DFT results

When a sheet of Mo2VSe6 (Cm) (1 layer) is calculated with rVV10, the formation energy from the elements is -0.50 eV per atom.
We ran AM05 on Sc2PdAg (Fm-3m) and found that its formation energy from the elements is -0.58 eV per atom.
We ran DFT-r2SCAN on Hf2NiAg3 (P4mm) (remark: doubtful: it includes the strain energy of another functional's geometry) and found that its formation energy from the elements is -0.10 eV per atom.
We ran DFT-HSE06 on Sc3AuIn2 (P4/mmm) (remark: doubtful: it includes the strain energy of another functional's geometry) and found that its formation energy from the elements is -0.62 eV per atom.